Task: estimate the r2SCAN+U result for CaCrO2I (C2/m, no. 12).
Answer: effective hole mass parallel to b 1.2 m0

Task: estimate the r2SCAN+rVV10 result for C12H14Cl2O4 (C2/c).
Answer: hole eff. mass (14° from [101]) 8.9 m0 and hole eff. mass (13° from [10−1]) 11 m0

Task: estimate the r2SCAN+rVV10 result for RbGaI2 (R-3m, no. 166).
Answer: hole effective mass in the ab plane 2.2 m0 and hole effective mass along c 19 m0

Task: estimate the r2SCAN+rVV10 result for Rb4SiSe4 (P4_2/nmc, no. 137).
Answer: hole effective mass in the ab plane 6.8 m0 and hole effective mass along c 16 m0

Q: What does r2SCAN+rVV10 give for Fr2SeBr4Cl2 (I4/mmm, no. 139)?
A: The hole effective mass in the ab plane is 0.91 m0.

Task: estimate the r2SCAN+U+rVV10 result for Ga2TiF6 (C2/m, no. 12).
Answer: hole effective mass at 19° from the a axis 0.76 m0, mh* (19° from c*) 2.3 m0 and effective hole mass parallel to b 13 m0

Q: What does r²SCAN give for Ti2Ni2InBi (I-42d)?
A: The hole effective mass in the ab plane is 1.3 m0 and the hole effective mass along c is 1.3 m0.

Task: estimate the r²SCAN result for RbNaOs2O8 (C2/m, no. 12).
Answer: effective hole mass parallel to b 11 m0

Q: What does r2SCAN+rVV10 give for CsCaTmBr6 (P312, no. 149)?
A: The hole effective mass in the ab plane is 4.3 m0 and the hole effective mass along c is 12 m0.

Q: What does r²SCAN give for Ag6BiF12 (P-1, no. 2)?
A: The hole eff. mass (11° from [1−10]) is 29 m0.

Task: estimate the r²SCAN result for Gd3AlVS7 (P6_3, no. 173).
Answer: hole effective mass in the ab plane 12 m0 and hole effective mass along c 0.91 m0

Q: What does r2SCAN+rVV10 give for Fr3IF2 (Immm, no. 71)?
A: The hole eff. mass (a direction) is 1.4 m0 and the effective hole mass parallel to b is 2.2 m0.